DFT results

HfZrO4 (space group Pc), Ga on Hf's site next to interstitial H, polar orthorhombic phase, Hf and Zr in alternate (001) planes, charge +1, spin 1/2, about C1 symmetry, nucleus: Hf with 7 O at 2.02 to 2.23 Å, 2.02 Å from the atom with the most spin by HSE (remark: a lower, rearranged state exists; the isotropic part lacks core polarization) => A_iso(¹⁷⁷Hf) -25.8 MHz, dipolar ¹⁷⁷Hf hyperfine coupling constant T (A∥ = a_iso + 2T) 0.66 MHz
zircon-type HfSiO4, pair made of Si on the Hf site and Si on the Hf site (Si(Hf)–Si(Hf)), charge -1, spin 1/2, about C1 symmetry, nucleus: Hf with 8 O at 2.06 to 2.31 Å, 3.19 Å from the atom with the most spin by PBEsol on HSE06 geometries (remark: this charge is never the stable one; the isotropic part lacks core polarization) => A_iso(¹⁷⁷Hf) 1.90 MHz, dipolar ¹⁷⁷Hf hyperfine coupling constant T (A∥ = a_iso + 2T) 0.18 MHz
amorphous Ga-Zn oxide (Ga:Zn = 1:1), O atom (bonded to 2 Ga and 1 Zn; 3.21 Å from the defect) at an O vacancy with one H 2.5 Å away (charge -1; as H on metal; the missing O was bonded to 1 Ga and 2 Zn; the metals nearest to the vacant site are Ga at 1.6 Å, Zn at 1.7 Å, Zn at 2.2 Å, Ga at 2.9 Å and Ga at 3.3 Å) by LAK on r²SCAN geometries (remark: such values missed their lab check; a learned potential made the glass; metals trap two of the electrons) => C_Q(¹⁷O) -3.23 MHz
hydroxylated anatase TiO2(001), with 4.7 terminal OH per nm², reaction O-H* + Ta(NMe2)5 → O-Ta(NMe2)4* + HNMe2 (first ligand exchange), 1.28 nm² cell by RPBE//r²SCAN+rVV10 (remark: not checked against measurements; charge probably enters the slab's conduction band, so it's sensitive to the k-mesh and method) => reactant adsorption energy (negative if bound) 0.53 eV